bare TiN(100), full inhibitor layer of (dimethylamino)trimethylsilane (bound by SiMe3(NMe2) → SiC5H14N* + ½ H2), 1.78 nm² cell, 2.2 molecules per nm² | r²SCAN+rVV10 (remark: its electronic state is in doubt; this layer may not form) | mean carbon-titanium bond length to the surface 2.22 Å | mean nitrogen-titanium bond length to the surface 2.41 Å | Bader charge of the largest adsorbed moiety of a molecule, averaged over the molecules -0.61 e | Δμz of the cell relative to the uninhibited surface, with z along the outward normal and positive meaning positive end outward 0.04 e Å